1. BaNdReN4 (P21/m): DFT-r2SCAN electron effective mass along b 0.83 mₑ, electron effective mass m_e* at 3° from c 0.93 mₑ, m_e* at 3° from the (100) plane normal 7.5 mₑ
2. K2CoBr2F2 (C2/m): r²SCAN+U saturation magnetisation μ_0M_s 0.22 T